Computed values

Q: What does PET-MAD-S 1.6 (machine-learned potential) give for Pd$_{6}$Cu (R$\bar{3}$, No. 148)?
A: The mean atomic volume is 14.5 Å^3/atom.

Q: What does PET-OMat-S (machine-learned potential) give for Sn$_{5}$Pb$_{4}$Si$_{3}$ (P3m1, No. 156) (at 1 GPa)?
A: The mean atomic volume is 33.5 Å^3/atom.